DFT results

In the lab, bulk Al2O3 (sapphire, R-3c) shows a band gap of 9.0 eV. Calculations on a (0001)-oriented surface of α-Al2O3 (10.8 Å slab) with HSE06@PBE yield a calculated direct gap Eg,dir of 6.550 eV. Calculations on a (100)-oriented surface of NaCuSe [P4/nmm, no. 129] (8.1 Å slab) with PBEsol yield an ionization potential (IP) of 3.43 eV. With PBE, we obtain for Ti2CN [P-3m1, no. 164] an a of 2.990 angstrom, a length of lattice vector c of 5.138 angstrom, a ρ_calc of 5.084 g/cm^3, an average nearest-neighbor distance of 2.146 angstrom and a min. internuclear distance of 2.141 angstrom. With r2SCAN, we obtain for an O_N center (next to 2 Al, 1 In and 3 Sc) in Sc4AlInN6 [C2/m, no. 12] (16.7% O doping) a calculated largest gap near EF of 1.505 eV and a calculated E_LUMO − E_HOMO of 0.000 eV. With r2SCAN+rVV10, we obtain for an Al_Sn center in GdPt2Sn [P63/mmc, no. 194] (12.5% Al doping) a near-Fermi-level density of states (DOS, window half-width ≈ 0.4 eV) of 0.426 states/eV per atom, a spin polarization near the Fermi level of -8.88 %, a net spin magnetic moment per cell of 57.51 μ_B and a maximum site-projected spin moment of 6.826 μ_B. Measurements on ZrO2 (Fm-3m) find a = 5.11 Å (cubic) and a density of 5.9 g/cm³ (cubic, stabilised with CaO). Calculations on cubic ZrO2 [Fm-3m] with PBE yield an a of 5.118 angstrom, a ρ_calc of 6.105 g/cm^3, an average nearest-neighbor distance of 2.216 angstrom and a mean bond length at the Zr site for 8-fold coordination of 2.216 angstrom. Calculations on rutile-type CrO2 with WC yield a near-Fermi-level density of states (DOS, window half-width ≈ 0.2 eV) of 0.224 states/eV per atom, a spin polarization near the Fermi level of 100 % and a maximum site-projected spin moment of 2.039 μ_B. Calculations on W2S3Te [Pmn21, no. 31] with LDA yield an orientationally averaged effective hole mass (harmonic average) of 0.810 m0. With PBE, we obtain for an ultrathin sheet of In5GaTe5Se an ionization potential (IP) of 5.47 eV. Calculations on Fe2PtPdNi8 [Pm, no. 6] with PBE yield an a of 5.142 angstrom, a b-axis length of 3.601 angstrom, a length of lattice vector c of 8.106 angstrom, a ρ_calc of 10.26 g/cm^3, an average nearest-neighbor distance of 2.476 angstrom and a conventional unit-cell parameter β of 107.8 degrees. With PBEsol, we obtain for PtPd2NiSi4 [Pm] an E_f of -0.64 eV atom⁻¹. Calculations on an ultrathin sheet of Ge3H (H → Br in the outermost H layer) with MS2 yield an EA of 5.04 eV. With PBE, we obtain for a (001)-oriented surface of MoCr2Ge6 [C222, no. 21] (13.4 Å slab) (remark: doubtful) a calculated electronic band gap of 0.00 eV. With PBE, we obtain for Ge2ScGaTe5 [P3m1, no. 156] (remark: doubtful: it includes the strain energy of another functional's geometry) a ΔE_mix vs. P-3m1 Ge2Ga2Te5 and P-3m1 Ge2Sc2Te5 of -1.816 meV/atom. With PBEsol, we obtain for Al2PAs [P3m1] an a of 3.939 angstrom and a length of lattice vector c of 6.463 angstrom. Calculations on a neutral Pt_Ge center (9-fold site) in ZrPtGe2 [Pmn21, no. 31] (supercell size: 32 atoms, reference: pure elements) with r2SCAN (remark: doubtful: it includes the strain energy of another functional's geometry) yield a ΔEf of -0.34 eV. Calculations on a neutral Zn vacancy in BeZnO2 [P3m1] (36-atom cell) with PBE yield an avg. 1NN radial relaxation around the defect (+ outward, − inward) of 0.010 angstrom and a largest displacement of a host atom of 0.130 angstrom. Calculations on a (100)-oriented surface of rutile SnO2 [P42/mnm, no. 136] (4.8 Å slab) with PBE yield an average nearest-neighbor distance of 2.026 angstrom, a film thickness t from the outermost nuclear positions of 4.510 angstrom and a min. internuclear distance of 2.019 angstrom. With PBE, we obtain for Ge substituting for Sn (next to 2 Co and 4 Fe) in FeCo2Sn3 [Pmma] (8.33% Ge) an a of 5.225 angstrom, a b-axis length of 4.244 angstrom, a length of lattice vector c of 9.239 angstrom, an average distance from the dopant site to its 6 nearest neighbors of 2.534 angstrom and an atomic volume change ΔΩ/Ω0 of -1.759 %. Calculations on the (100) surface of TiSiGe [Fdd2] (6.1 Å film) with LDA yield a calculated electronic band gap of 0.00 eV. With PBEsol, we obtain for a (11-20)-oriented surface of Sn2SSe [R-3m, no. 166] (4.1 Å slab) an EA of 3.63 eV. With LDA, we obtain for the (010) surface of PdNiGeSi [P21/m] (3.4 Å film) (remark: doubtful: it includes the strain energy of another functional's geometry) a surface formation energy of 1.58 J m-2. Calculations on SnHf2TiO8 [P3m1, no. 156] with PBEsol (remark: doubtful: the cell and its end members may not have kept one structure) yield a ΔE_mix vs. P3m1 SnHf3O8 and P3m1 SnTi3O8 of -0.709 meV/atom. With PBE, we obtain for a (100)-oriented surface of ZrVP [Pnma, no. 62] (9.8 Å slab) (remark: doubtful: it includes the strain energy of another functional's geometry) a surface formation energy of 2.31 J m-2.